Computed values

SevenNet-0 (machine-learned potential) predicts that ordered AgInS1.5Te0.5 (C2) has a ΔE_f of -0.39 eV atom⁻¹. r²SCAN+rVV10 predicts that Hf2TiS5Se (Cm) has a ΔE_f of -1.73 eV atom⁻¹. r²SCAN+D3(BJ) gives Hf4Ta4TeSe3 (I4mm) a ΔE_f of -0.78 eV atom⁻¹. DFT-PBEsol predicts that Pb7S5Se2 (P-1) (remark: doubtful: it relaxed to a cell whose proportions differ from the given one's by over 8%) has a ΔE_f of -0.55 eV atom⁻¹.